DFT results

At the PET-OMat-S (machine-learned potential) level, Yb2O2Te (P-3m1, trigonal) (under 3 GPa) shows an arithmetic mean of the Voigt and Reuss shear moduli of 60.64 GPa, a VRH Young's modulus of 154.8 GPa, a c11 of 179.7 GPa, a c12 of 84.19 GPa, a c13 of 74.87 GPa and a c33 of 214.5 GPa.
According to DFT-HSE06, Rb3CrH6 (rubidium chromium hydride) (Fm-3m, cubic) has an arithmetic mean of the Voigt and Reuss shear moduli of 12.45 GPa, a VRH Young's modulus of 31.38 GPa, a c11 of 47.61 GPa, a c12 of 8.82 GPa, a c44 of 9.19 GPa and a largest local spin magnetic moment μ_spin of 2.415 μB.
According to PET-MAD-S 1.6 (machine-learned potential), YScS (yttrium scandium sulfide) (P4/nmm, tetragonal) has an arithmetic mean of the Voigt and Reuss shear moduli of 33.01 GPa, a VRH Young's modulus of 81.66 GPa, a c11 of 115.2 GPa, a c12 of 85.86 GPa, a c13 of 32.71 GPa and a c33 of 40.47 GPa.
According to PET-OMat-S (machine-learned potential), RbNaPb2Bi2 (P3m1) has an arithmetic mean of the Voigt and Reuss shear moduli of 7.18 GPa, a VRH Young's modulus of 18.67 GPa, a c11 of 26.22 GPa, a c12 of 9.67 GPa, a c13 of 12.43 GPa and a c33 of 19.05 GPa.